Relaxed structures from a DFT study of these cases:
- tris(cyclopentadienyl)lanthanum adsorbed on a full inhibitor layer of aniline (bound by aniline → C6H6N* + ½ H2; 4.5 per nm²) on bare TiN(100)
- the reaction LaCp3 → C15H14La* + H* (by C-H scission, on the surface's metal atoms; LaCp3 = tris(cyclopentadienyl)lanthanum) at a full inhibitor layer of aniline (bound by aniline → C6H6N* + ½ H2; 4.5 per nm²) on bare TiN(100)
- the reaction [C6H6N]* + LaCp3 → C5H5* + [C6H6N]La(C5H5)2 (LaCp3 = tris(cyclopentadienyl)lanthanum) at a full inhibitor layer of aniline (bound by aniline → C6H6N* + ½ H2; 4.5 per nm²) on bare TiN(100)
- the reaction LaCp3 → La(C5H5)2* + C5H5* (LaCp3 = tris(cyclopentadienyl)lanthanum) at a full inhibitor layer of aniline (bound by aniline → C6H6N* + ½ H2; 4.5 per nm²) on bare TiN(100)
- tris(cyclopentadienyl)lanthanum adsorbed on a full inhibitor layer of aniline (bound by aniline → C6H6N* + ½ H2; 4.5 per nm²), less one molecule per cell, on bare TiN(100)
- the reaction LaCp3 → C15H14La* + H* (by C-H scission, on the surface's metal atoms; LaCp3 = tris(cyclopentadienyl)lanthanum) at a full inhibitor layer of aniline (bound by aniline → C6H6N* + ½ H2; 4.5 per nm²), less one molecule per cell, on bare TiN(100)
- the reaction [C6H5N]H* + LaCp3 → [C6H5N]La(C5H5)2* + CpH (LaCp3 = tris(cyclopentadienyl)lanthanum) at a full inhibitor layer of aniline (bound by aniline → C6H6N* + ½ H2; 4.5 per nm²), less one molecule per cell, on bare TiN(100)
- the reaction LaCp3 → La(C5H5)2* + C5H5* (LaCp3 = tris(cyclopentadienyl)lanthanum) at a full inhibitor layer of aniline (bound by aniline → C6H6N* + ½ H2; 4.5 per nm²), less one molecule per cell, on bare TiN(100)

They can include metastable forms and reference structures, such as a clean host or a free molecule. Learned potentials proposed many of the starting structures, and made any amorphous part.

A slab (C63H63LaN88Ti80), relaxed in r2SCAN+rVV10 with the first 80 atoms held:
295
Lattice="13.3585 0 0 0 13.3585 0 0 0 30" pbc="T T F"
N 0 0 6
N 6.679 0 6
Ti 4.676 0.668 6
Ti 11.355 0.668 6
N 2.672 1.336 6
N 9.351 1.336 6
Ti 0.668 2.004 6
Ti 7.347 2.004 6
N 5.343 2.672 6
N 12.023 2.672 6
Ti 3.34 3.34 6
Ti 10.019 3.34 6
N 1.336 4.008 6
N 8.015 4.008 6
Ti 6.011 4.676 6
Ti 12.691 4.676 6
N 4.008 5.343 6
N 10.687 5.343 6
Ti 2.004 6.011 6
Ti 8.683 6.011 6
N 0 6.679 6
N 6.679 6.679 6
Ti 4.676 7.347 6
Ti 11.355 7.347 6
N 2.672 8.015 6
N 9.351 8.015 6
Ti 0.668 8.683 6
Ti 7.347 8.683 6
N 5.343 9.351 6
N 12.023 9.351 6
Ti 3.34 10.019 6
Ti 10.019 10.019 6
N 1.336 10.687 6
N 8.015 10.687 6
Ti 6.011 11.355 6
Ti 12.691 11.355 6
N 4.008 12.023 6
N 10.687 12.023 6
Ti 2.004 12.691 6
Ti 8.683 12.691 6
Ti 0 0 8.112
Ti 6.679 0 8.112
N 4.676 0.668 8.112
N 11.355 0.668 8.112
Ti 2.672 1.336 8.112
Ti 9.351 1.336 8.112
N 0.668 2.004 8.112
N 7.347 2.004 8.112
Ti 5.343 2.672 8.112
Ti 12.023 2.672 8.112
N 3.34 3.34 8.112
N 10.019 3.34 8.112
Ti 1.336 4.008 8.112
Ti 8.015 4.008 8.112
N 6.011 4.676 8.112
N 12.691 4.676 8.112
Ti 4.008 5.343 8.112
Ti 10.687 5.343 8.112
N 2.004 6.011 8.112
N 8.683 6.011 8.112
Ti 0 6.679 8.112
Ti 6.679 6.679 8.112
N 4.676 7.347 8.112
N 11.355 7.347 8.112
Ti 2.672 8.015 8.112
Ti 9.351 8.015 8.112
N 0.668 8.683 8.112
N 7.347 8.683 8.112
Ti 5.343 9.351 8.112
Ti 12.023 9.351 8.112
N 3.34 10.019 8.112
N 10.019 10.019 8.112
Ti 1.336 10.687 8.112
Ti 8.015 10.687 8.112
N 6.011 11.355 8.112
N 12.691 11.355 8.112
Ti 4.008 12.023 8.112
Ti 10.687 12.023 8.112
N 2.004 12.691 8.112
N 8.683 12.691 8.112
Ti 4.7 0.65 10.222
Ti 11.379 0.651 10.222
N 2.678 1.329 10.238
N 9.357 1.329 10.238
Ti 0.67 2.003 10.23
Ti 7.348 2.002 10.23
N 5.338 2.678 10.242
N 12.017 2.679 10.242
Ti 3.311 3.355 10.222
Ti 9.992 3.354 10.222
Ti 6.055 4.687 10.231
Ti 12.736 4.688 10.231
N 4.007 5.343 10.249
N 10.687 5.343 10.248
Ti 1.961 6.004 10.222
Ti 8.64 6.003 10.222
Ti 4.7 7.33 10.224
Ti 11.379 7.33 10.221
N 2.678 8.008 10.237
N 9.357 8.008 10.237
Ti 0.67 8.682 10.231
Ti 7.349 8.682 10.231
N 5.338 9.357 10.242
N 12.017 9.358 10.242
Ti 3.312 10.034 10.222
Ti 9.991 10.034 10.222
Ti 6.056 11.367 10.23
Ti 12.735 11.367 10.23
N 4.007 12.022 10.248
N 10.686 12.022 10.249
Ti 1.961 12.683 10.221
Ti 8.64 12.683 10.222
N 6.677 0.007 10.259
N 13.356 0.007 10.258
N 1.338 4.002 10.255
N 8.017 4.001 10.254
N 6.677 6.686 10.26
N 13.356 6.686 10.259
N 1.338 10.681 10.254
N 8.017 10.68 10.254
Ti 2.664 1.341 12.225
Ti 9.342 1.34 12.224
Ti 5.35 2.664 12.224
Ti 12.03 2.664 12.224
Ti 4.002 5.346 12.238
Ti 10.681 5.345 12.238
Ti 2.663 8.021 12.224
Ti 9.344 8.021 12.223
Ti 5.352 9.34 12.224
Ti 12.03 9.342 12.224
Ti 4.002 12.024 12.238
Ti 10.682 12.025 12.238
N 4.646 0.668 12.328
N 11.325 0.668 12.328
N 0.672 2.006 12.331
N 7.349 2.003 12.334
N 3.361 3.332 12.336
N 10.042 3.33 12.332
N 6.004 4.678 12.346
N 12.685 4.679 12.344
N 2.015 6.017 12.326
N 8.695 6.016 12.326
N 4.649 7.347 12.335
N 11.325 7.348 12.326
N 0.67 8.685 12.333
N 7.35 8.683 12.333
N 3.361 10.011 12.335
N 10.04 10.01 12.335
N 6.006 11.359 12.338
N 12.684 11.36 12.341
N 2.015 12.696 12.325
N 8.694 12.696 12.326
Ti 1.371 4.002 12.538
Ti 8.05 4 12.526
Ti 6.654 6.665 12.521
Ti 13.328 6.67 12.53
Ti 1.368 10.684 12.534
Ti 8.048 10.68 12.536
Ti 6.649 13.352 12.532
Ti 13.331 13.353 12.524
H 9.552 1.746 14.429
H 2.913 1.781 14.448
H 2.818 8.426 14.418
H 9.5 8.404 14.449
N 6.577 0.163 14.502
N 13.275 0.191 14.49
N 1.439 4.042 14.5
N 8.125 4.042 14.486
N 6.618 6.844 14.507
N 13.255 6.85 14.495
N 1.433 10.733 14.495
N 8.113 10.72 14.493
H 11.824 4.581 14.623
H 5.137 11.262 14.557
H 11.846 11.282 14.611
H 5.239 4.556 14.675
H 0.473 0.997 14.77
H 7.136 0.962 14.801
H 1.03 4.919 14.82
H 7.753 4.935 14.806
H 0.456 7.654 14.777
H 7.165 7.661 14.774
H 1.059 11.624 14.816
H 7.727 11.61 14.807
C 9.16 2.033 15.403
C 2.513 2.057 15.422
C 2.44 8.71 15.398
C 9.151 8.724 15.429
C 8.458 3.246 15.547
C 5.212 11.77 15.513
C 11.909 11.828 15.549
C 1.785 3.255 15.566
C 5.259 5.136 15.593
C 11.887 5.131 15.558
C 12.617 6.335 15.602
C 5.971 6.356 15.616
C 1.758 9.932 15.556
C 8.459 9.943 15.566
C 5.949 12.969 15.598
C 12.638 13.032 15.597
H 10.012 0.303 16.331
H 3.264 6.958 16.304
H 3.393 0.342 16.354
H 10.025 7.015 16.374
C 9.48 1.233 16.491
C 2.842 1.261 16.511
C 2.752 7.897 16.476
C 9.498 7.949 16.526
H 4.176 10.223 16.561
H 10.871 10.317 16.648
H 10.843 3.627 16.662
H 4.162 3.675 16.702
C 4.673 4.629 16.741
C 11.355 4.579 16.716
C 4.693 11.169 16.651
C 11.381 11.27 16.705
C 12.761 0.315 16.846
C 6.043 7.045 16.845
C 6.088 0.198 16.872
H 13.295 1.256 16.901
C 1.431 3.629 16.883
C 8.124 3.631 16.864
C 12.736 6.981 16.85
H 13.265 7.925 16.902
H 6.573 7.991 16.889
C 1.437 10.315 16.878
C 8.146 10.353 16.881
H 6.634 1.132 16.96
H 0.883 4.553 17.034
H 7.604 4.571 17.016
H 0.933 11.262 17.039
H 7.627 11.294 17.025
C 2.479 1.648 17.797
C 9.137 1.633 17.777
C 2.42 8.293 17.765
C 9.191 8.38 17.811
C 8.466 2.843 17.947
C 11.502 5.218 17.943
C 4.728 5.339 17.94
C 4.863 11.75 17.902
C 11.532 11.903 17.934
C 1.776 2.841 17.966
C 12.192 6.427 17.996
C 5.415 6.552 17.976
C 1.77 9.512 17.954
C 8.514 9.588 17.974
C 5.56 12.951 18.001
C 12.22 13.113 17.99
H 2.745 1.03 18.645
H 9.39 1.009 18.625
H 2.662 7.66 18.608
H 9.48 7.787 18.669
H 11.08 4.781 18.841
H 4.154 4.975 18.79
H 4.456 11.271 18.785
H 11.122 11.454 18.83
H 12.34 0.271 18.936
H 8.198 3.186 18.938
H 12.304 6.949 18.94
H 5.438 7.149 18.882
H 5.693 0.066 18.967
H 5.361 2.428 18.963
H 1.476 3.162 18.959
H 1.511 9.838 18.955
H 8.273 9.945 18.969
H 8.33 5.726 19.074
C 5.346 2.461 20.045
C 8.203 5.838 20.143
H 2.481 6.017 20.113
H 7.372 7.901 20.327
H 3.194 2.812 20.496
H 4.145 8.121 20.454
H 7.47 2.093 20.596
C 7.699 6.987 20.803
C 6.457 2.3 20.9
C 4.202 2.662 20.853
H 8.967 3.91 20.951
C 3.071 6.234 20.994
C 8.534 4.884 21.125
La 5.676 5.042 21.171
C 3.949 7.336 21.171
C 6.007 2.423 22.232
C 4.611 2.635 22.202
C 3.047 5.5 22.193
C 7.72 6.734 22.189
H 2.463 4.613 22.379
C 8.218 5.427 22.39
C 4.462 7.272 22.479
H 5.137 7.984 22.927
H 7.421 7.42 22.966
H 6.617 2.33 23.12
H 3.971 2.748 23.065
C 3.926 6.124 23.107
H 8.377 4.947 23.345
H 4.113 5.81 24.125

A slab (C63H63LaN88Ti80), relaxed in r2SCAN+rVV10 with the first 80 atoms held:
295
Lattice="13.3585 0 0 0 13.3585 0 0 0 30" pbc="T T F"
N 0 0 6
N 6.679 0 6
Ti 4.676 0.668 6
Ti 11.355 0.668 6
N 2.672 1.336 6
N 9.351 1.336 6
Ti 0.668 2.004 6
Ti 7.347 2.004 6
N 5.343 2.672 6
N 12.023 2.672 6
Ti 3.34 3.34 6
Ti 10.019 3.34 6
N 1.336 4.008 6
N 8.015 4.008 6
Ti 6.011 4.676 6
Ti 12.691 4.676 6
N 4.008 5.343 6
N 10.687 5.343 6
Ti 2.004 6.011 6
Ti 8.683 6.011 6
N 0 6.679 6
N 6.679 6.679 6
Ti 4.676 7.347 6
Ti 11.355 7.347 6
N 2.672 8.015 6
N 9.351 8.015 6
Ti 0.668 8.683 6
Ti 7.347 8.683 6
N 5.343 9.351 6
N 12.023 9.351 6
Ti 3.34 10.019 6
Ti 10.019 10.019 6
N 1.336 10.687 6
N 8.015 10.687 6
Ti 6.011 11.355 6
Ti 12.691 11.355 6
N 4.008 12.023 6
N 10.687 12.023 6
Ti 2.004 12.691 6
Ti 8.683 12.691 6
Ti 0 0 8.112
Ti 6.679 0 8.112
N 4.676 0.668 8.112
N 11.355 0.668 8.112
Ti 2.672 1.336 8.112
Ti 9.351 1.336 8.112
N 0.668 2.004 8.112
N 7.347 2.004 8.112
Ti 5.343 2.672 8.112
Ti 12.023 2.672 8.112
N 3.34 3.34 8.112
N 10.019 3.34 8.112
Ti 1.336 4.008 8.112
Ti 8.015 4.008 8.112
N 6.011 4.676 8.112
N 12.691 4.676 8.112
Ti 4.008 5.343 8.112
Ti 10.687 5.343 8.112
N 2.004 6.011 8.112
N 8.683 6.011 8.112
Ti 0 6.679 8.112
Ti 6.679 6.679 8.112
N 4.676 7.347 8.112
N 11.355 7.347 8.112
Ti 2.672 8.015 8.112
Ti 9.351 8.015 8.112
N 0.668 8.683 8.112
N 7.347 8.683 8.112
Ti 5.343 9.351 8.112
Ti 12.023 9.351 8.112
N 3.34 10.019 8.112
N 10.019 10.019 8.112
Ti 1.336 10.687 8.112
Ti 8.015 10.687 8.112
N 6.011 11.355 8.112
N 12.691 11.355 8.112
Ti 4.008 12.023 8.112
Ti 10.687 12.023 8.112
N 2.004 12.691 8.112
N 8.683 12.691 8.112
Ti 4.7 0.651 10.221
Ti 11.379 0.651 10.222
N 2.678 1.33 10.238
N 9.357 1.329 10.237
Ti 0.67 2.003 10.23
Ti 7.349 2.002 10.231
N 5.338 2.678 10.241
N 12.018 2.678 10.241
Ti 3.311 3.355 10.222
Ti 9.992 3.354 10.221
Ti 6.055 4.686 10.23
Ti 12.736 4.687 10.23
N 4.008 5.343 10.249
N 10.687 5.343 10.248
Ti 1.961 6.006 10.221
Ti 8.64 6.005 10.221
Ti 4.7 7.331 10.224
Ti 11.38 7.331 10.221
N 2.678 8.009 10.237
N 9.358 8.009 10.236
Ti 0.671 8.682 10.232
Ti 7.349 8.682 10.232
N 5.339 9.357 10.241
N 12.018 9.357 10.242
Ti 3.312 10.033 10.222
Ti 9.991 10.034 10.222
Ti 6.057 11.366 10.229
Ti 12.736 11.366 10.229
N 4.008 12.022 10.248
N 10.687 12.023 10.249
Ti 1.961 12.684 10.221
Ti 8.64 12.684 10.221
N 6.676 0.006 10.259
N 13.356 0.007 10.259
N 1.339 4.002 10.255
N 8.018 4.001 10.254
N 6.676 6.685 10.26
N 13.356 6.686 10.259
N 1.339 10.681 10.255
N 8.018 10.681 10.254
Ti 2.664 1.342 12.225
Ti 9.342 1.341 12.225
Ti 5.352 2.665 12.224
Ti 12.031 2.664 12.224
Ti 4.002 5.346 12.238
Ti 10.68 5.346 12.238
Ti 2.662 8.022 12.226
Ti 9.343 8.022 12.223
Ti 5.354 9.341 12.225
Ti 12.032 9.343 12.225
Ti 4.002 12.024 12.238
Ti 10.681 12.025 12.239
N 4.646 0.669 12.327
N 11.325 0.669 12.327
N 0.672 2.007 12.329
N 7.349 2.004 12.331
N 3.361 3.332 12.335
N 10.042 3.331 12.331
N 6.003 4.678 12.346
N 12.685 4.679 12.342
N 2.015 6.017 12.324
N 8.695 6.016 12.323
N 4.65 7.348 12.334
N 11.325 7.348 12.326
N 0.67 8.686 12.332
N 7.351 8.685 12.33
N 3.362 10.012 12.332
N 10.041 10.011 12.334
N 6.006 11.359 12.338
N 12.684 11.36 12.341
N 2.016 12.697 12.323
N 8.694 12.696 12.324
Ti 1.372 4.003 12.535
Ti 8.05 4.001 12.522
Ti 6.653 6.663 12.516
Ti 13.328 6.668 12.527
Ti 1.369 10.686 12.531
Ti 8.049 10.682 12.533
Ti 6.649 13.351 12.529
Ti 13.331 13.351 12.523
H 9.57 1.758 14.423
H 9.521 8.421 14.447
H 2.88 8.464 14.407
N 6.579 0.167 14.498
N 13.277 0.195 14.489
H 2.918 1.788 14.459
N 1.44 4.045 14.496
N 8.124 4.04 14.481
N 6.627 6.845 14.502
N 13.258 6.85 14.492
N 1.439 10.734 14.493
N 8.112 10.723 14.491
H 11.823 4.583 14.62
H 5.131 11.268 14.572
H 11.843 11.289 14.613
H 5.213 4.575 14.686
H 0.477 1 14.768
H 7.142 0.964 14.793
H 1.032 4.925 14.812
H 7.747 4.932 14.802
H 0.462 7.652 14.775
H 7.184 7.657 14.764
H 1.057 11.62 14.82
H 7.721 11.61 14.806
C 9.167 2.035 15.396
C 2.513 2.066 15.431
C 2.466 8.716 15.382
C 9.161 8.732 15.426
C 8.459 3.245 15.542
C 1.765 9.926 15.549
C 5.208 11.785 15.524
C 1.782 3.263 15.568
C 11.885 5.133 15.555
C 5.251 5.158 15.602
C 12.617 6.335 15.599
C 5.985 6.364 15.616
C 8.462 9.947 15.564
C 11.909 11.835 15.55
C 5.949 12.981 15.598
C 12.643 13.036 15.597
H 10.027 0.308 16.322
H 3.299 6.96 16.274
H 3.391 0.357 16.374
H 10.044 7.027 16.37
C 9.489 1.234 16.483
C 2.837 1.275 16.525
C 2.771 7.889 16.452
C 9.511 7.958 16.522
H 4.164 10.252 16.586
H 10.839 3.631 16.658
H 4.132 3.723 16.722
C 11.351 4.582 16.712
H 10.867 10.328 16.652
C 4.687 11.196 16.667
C 11.381 11.279 16.707
C 12.767 0.319 16.846
C 4.664 4.665 16.756
C 12.735 6.981 16.847
C 6.081 7.053 16.844
C 6.091 0.221 16.867
H 6.638 1.154 16.946
H 13.303 1.259 16.899
C 1.421 3.641 16.88
C 8.119 3.623 16.859
H 13.266 7.925 16.897
H 6.629 7.988 16.881
C 1.426 10.287 16.872
C 8.143 10.351 16.879
H 0.872 4.566 17.025
H 7.593 4.56 17.011
H 0.911 11.227 17.041
H 7.617 11.289 17.023
C 2.414 8.259 17.742
C 9.14 1.629 17.769
C 2.466 1.665 17.807
C 9.199 8.384 17.809
C 8.464 2.836 17.94
C 11.498 5.22 17.94
C 1.753 9.471 17.94
C 4.857 11.788 17.913
C 11.533 11.912 17.936
C 1.761 2.858 17.969
C 4.74 5.377 17.952
C 12.19 6.428 17.993
C 5.456 6.573 17.981
C 8.515 9.588 17.971
C 5.56 12.987 18.002
C 12.226 13.12 17.991
H 9.396 1.005 18.616
H 2.643 7.611 18.577
H 2.726 1.051 18.661
H 9.49 7.791 18.666
H 11.076 4.784 18.838
H 4.162 5.029 18.807
H 4.449 11.319 18.8
H 11.122 11.465 18.832
H 12.348 0.278 18.937
H 8.193 3.176 18.931
H 12.303 6.95 18.937
H 5.504 7.17 18.886
H 1.478 9.779 18.944
H 5.694 0.11 18.964
H 5.105 2.464 18.988
H 1.456 3.181 18.959
H 8.269 9.942 18.967
H 8.392 5.704 19.082
C 5.165 2.513 20.067
C 8.265 5.792 20.153
H 2.443 6.031 20.267
H 4.135 8.137 20.289
H 7.52 7.882 20.389
H 7.303 2.053 20.476
H 3.067 2.971 20.66
C 6.323 2.31 20.847
C 7.809 6.944 20.842
C 4.089 2.775 20.947
H 8.934 3.809 20.912
C 8.547 4.797 21.11
C 3.104 6.315 21.076
C 3.999 7.418 21.085
La 5.699 5.087 21.158
C 5.97 2.46 22.206
C 7.812 6.653 22.221
C 4.588 2.74 22.267
C 3.176 5.691 22.334
C 4.622 7.462 22.343
C 8.25 5.321 22.388
H 2.602 4.833 22.646
H 5.341 8.199 22.665
H 7.535 7.328 23.016
H 6.634 2.348 23.051
C 4.134 6.38 23.112
H 4.013 2.889 23.17
H 8.382 4.808 23.33
H 4.404 6.153 24.135

A slab (C63H63LaN88Ti80), relaxed in r2SCAN+rVV10 with the first 80 atoms held:
295
Lattice="13.3585 0 0 0 13.3585 0 0 0 30" pbc="T T F"
N 0 0 6
N 6.679 0 6
Ti 4.676 0.668 6
Ti 11.355 0.668 6
N 2.672 1.336 6
N 9.351 1.336 6
Ti 0.668 2.004 6
Ti 7.347 2.004 6
N 5.343 2.672 6
N 12.023 2.672 6
Ti 3.34 3.34 6
Ti 10.019 3.34 6
N 1.336 4.008 6
N 8.015 4.008 6
Ti 6.011 4.676 6
Ti 12.691 4.676 6
N 4.008 5.343 6
N 10.687 5.343 6
Ti 2.004 6.011 6
Ti 8.683 6.011 6
N 0 6.679 6
N 6.679 6.679 6
Ti 4.676 7.347 6
Ti 11.355 7.347 6
N 2.672 8.015 6
N 9.351 8.015 6
Ti 0.668 8.683 6
Ti 7.347 8.683 6
N 5.343 9.351 6
N 12.023 9.351 6
Ti 3.34 10.019 6
Ti 10.019 10.019 6
N 1.336 10.687 6
N 8.015 10.687 6
Ti 6.011 11.355 6
Ti 12.691 11.355 6
N 4.008 12.023 6
N 10.687 12.023 6
Ti 2.004 12.691 6
Ti 8.683 12.691 6
Ti 0 0 8.112
Ti 6.679 0 8.112
N 4.676 0.668 8.112
N 11.355 0.668 8.112
Ti 2.672 1.336 8.112
Ti 9.351 1.336 8.112
N 0.668 2.004 8.112
N 7.347 2.004 8.112
Ti 5.343 2.672 8.112
Ti 12.023 2.672 8.112
N 3.34 3.34 8.112
N 10.019 3.34 8.112
Ti 1.336 4.008 8.112
Ti 8.015 4.008 8.112
N 6.011 4.676 8.112
N 12.691 4.676 8.112
Ti 4.008 5.343 8.112
Ti 10.687 5.343 8.112
N 2.004 6.011 8.112
N 8.683 6.011 8.112
Ti 0 6.679 8.112
Ti 6.679 6.679 8.112
N 4.676 7.347 8.112
N 11.355 7.347 8.112
Ti 2.672 8.015 8.112
Ti 9.351 8.015 8.112
N 0.668 8.683 8.112
N 7.347 8.683 8.112
Ti 5.343 9.351 8.112
Ti 12.023 9.351 8.112
N 3.34 10.019 8.112
N 10.019 10.019 8.112
Ti 1.336 10.687 8.112
Ti 8.015 10.687 8.112
N 6.011 11.355 8.112
N 12.691 11.355 8.112
Ti 4.008 12.023 8.112
Ti 10.687 12.023 8.112
N 2.004 12.691 8.112
N 8.683 12.691 8.112
Ti 11.358 0.621 10.234
Ti 4.701 0.651 10.227
N 2.681 1.33 10.239
N 9.357 1.331 10.25
Ti 0.679 2.017 10.219
Ti 7.353 2.009 10.249
N 5.341 2.675 10.248
N 12.017 2.671 10.243
Ti 3.317 3.353 10.222
Ti 9.99 3.355 10.226
N 1.342 4.005 10.249
Ti 6.057 4.681 10.229
Ti 12.735 4.689 10.218
N 4.009 5.342 10.249
N 10.686 5.341 10.238
Ti 1.961 6.002 10.219
Ti 8.642 5.985 10.216
Ti 4.693 7.33 10.216
Ti 11.374 7.328 10.216
N 2.674 8.008 10.235
N 9.359 8.014 10.24
Ti 0.666 8.677 10.221
Ti 7.351 8.681 10.211
N 5.337 9.356 10.239
N 12.013 9.355 10.241
Ti 3.311 10.034 10.234
Ti 10.005 10.076 10.22
Ti 6.052 11.367 10.226
Ti 12.702 11.365 10.246
N 4.008 12.021 10.24
N 10.688 12.026 10.247
Ti 1.974 12.68 10.232
Ti 8.666 12.68 10.246
N 0.001 0.011 10.253
N 6.686 0.007 10.266
N 8.016 3.996 10.267
N 6.676 6.684 10.253
N 13.354 6.683 10.25
N 1.327 10.683 10.261
N 8.018 10.684 10.254
Ti 2.677 1.345 12.23
Ti 9.363 1.348 12.239
Ti 5.349 2.666 12.235
Ti 12.042 2.676 12.215
Ti 10.679 5.34 12.226
Ti 4.003 5.353 12.24
Ti 2.655 8.015 12.227
Ti 9.351 8.011 12.214
Ti 5.341 9.345 12.221
Ti 12.02 9.336 12.224
Ti 3.984 12.027 12.237
Ti 0.022 0.045 12.331
N 11.356 0.696 12.344
N 0.677 2.011 12.325
N 3.362 3.337 12.334
N 10.045 3.33 12.347
N 5.998 4.68 12.342
N 12.692 4.669 12.322
N 2.016 6.019 12.318
N 8.7 6.011 12.322
N 4.635 7.344 12.311
N 11.327 7.344 12.329
N 0.659 8.654 12.294
N 7.363 8.682 12.263
N 10.033 10.009 12.34
N 6.001 11.342 12.321
N 12.68 11.356 12.334
N 8.686 12.696 12.32
N 4.664 0.667 12.352
N 7.357 2.018 12.384
N 3.337 10.018 12.371
N 2.014 12.695 12.353
Ti 1.373 3.983 12.525
Ti 6.661 6.702 12.481
Ti 13.327 6.659 12.489
Ti 8.037 10.649 12.523
Ti 1.331 10.664 12.476
Ti 10.711 12.033 12.54
Ti 6.644 13.323 12.508
Ti 8.013 3.997 12.609
H 11.555 4.614 14.397
N 6.604 7.179 14.393
H 2.932 8.665 14.351
H 4.532 11.535 14.438
H 3.207 1.961 14.481
N 1.444 4.017 14.486
H 8.531 5.209 14.544
N 13.248 6.725 14.479
H 9.754 8.512 14.467
N 0.986 10.508 14.469
N 7.956 10.518 14.478
N 6.643 13.265 14.509
N 8.111 4.278 14.552
H 7.101 8.04 14.594
C 10.752 12.216 14.614
H 12.485 12.898 14.583
H 5.282 4.881 14.666
H 0.094 10.912 14.742
H 0.763 12.557 14.656
N 0.087 13.322 14.694
H 0.929 4.847 14.777
H 0.531 7.433 14.833
H 7.426 11.331 14.783
H 7.496 0.336 14.862
H 9.664 0.809 14.926
C 2.396 8.709 15.298
C 10.029 13.221 15.328
C 11.666 5.087 15.368
C 9.293 8.729 15.431
H 11.6 10.299 15.404
C 4.816 11.907 15.42
H 6.739 2.153 15.524
C 2.927 2.343 15.46
C 5.249 5.532 15.535
C 12.553 6.173 15.522
C 5.925 6.758 15.504
C 1.419 9.703 15.491
C 2.028 3.422 15.569
C 8.396 9.803 15.554
C 11.103 11.245 15.59
C 5.926 12.763 15.565
H 11.979 1.98 15.695
C 7.77 4.012 15.862
C 0.116 0.468 16.014
H 3.5 7.085 16.11
C 7.07 2.869 16.269
H 10.343 3.702 16.302
C 2.804 7.878 16.326
C 12.624 1.499 16.419
H 10.422 7.209 16.396
H 3.322 10.721 16.373
H 4.221 0.972 16.451
C 11.019 4.535 16.462
H 8.585 5.877 16.542
C 9.723 8.018 16.537
C 4.14 11.408 16.524
C 3.53 1.793 16.578
H 6.407 8.504 16.649
H 1.659 12.467 16.634
H 4.282 4.085 16.736
C 4.707 5.07 16.719
C 5.938 7.533 16.678
C 9.879 12.839 16.664
C 8.091 4.965 16.849
C 12.748 6.65 16.834
C 0.916 9.85 16.804
C 10.586 11.613 16.841
C 1.752 3.893 16.872
C 7.95 10.107 16.858
C 6.322 13.045 16.89
H 7.206 0.292 17.025
H 1.056 4.717 16.989
H 0.059 7.483 16.974
H 0.151 10.598 16.985
H 7.244 10.916 16.983
C 0.971 13.242 16.953
H 9.276 0.011 17.394
C 6.713 2.715 17.606
C 2.329 8.068 17.615
C 12.642 1.931 17.737
C 11.218 5.032 17.746
H 10.489 10.909 17.665
C 3.261 2.286 17.849
C 9.284 8.344 17.816
C 1.4 9.074 17.845
C 4.517 11.748 17.818
H 6.116 1.865 17.896
C 4.779 5.815 17.888
C 12.105 6.089 17.92
C 5.391 7.063 17.854
H 12.029 2.772 18.023
C 2.355 3.334 17.982
C 8.386 9.399 17.961
C 5.626 12.571 17.988
C 7.757 4.785 18.174
C 0.976 0.307 18.272
H 2.664 7.427 18.419
H 9.55 2.496 18.454
C 7.063 3.648 18.568
H 10.674 4.615 18.586
C 0.12 1.328 18.68
H 3.745 1.853 18.716
H 5.44 7.681 18.745
H 9.631 7.775 18.671
H 3.979 11.345 18.667
H 4.374 5.413 18.81
H 1.007 9.209 18.844
H 12.107 9.632 18.787
H 8.013 5.556 18.893
H 12.283 6.5 18.91
H 8.003 9.664 18.942
H 2.119 3.731 18.964
H 5.964 12.83 18.986
H 1.678 13.227 18.97
H 7.965 0.494 19.222
La 11.273 12.949 19.179
C 9.665 1.916 19.358
H 6.78 3.5 19.603
C 12.132 10.292 19.643
H 0.818 11.161 19.578
H 0.166 1.713 19.694
C 8.829 0.855 19.761
C 13.213 11.095 20.057
C 10.643 2.096 20.361
H 11.416 2.852 20.366
H 10.099 10.018 20.509
C 11.065 10.503 20.549
C 9.296 0.368 21.001
C 12.82 11.799 21.221
C 10.419 1.14 21.374
C 11.501 11.413 21.534
H 8.855 12.923 21.572
H 0.078 12.48 21.791
H 10.995 1.028 22.281
H 10.925 11.756 22.379
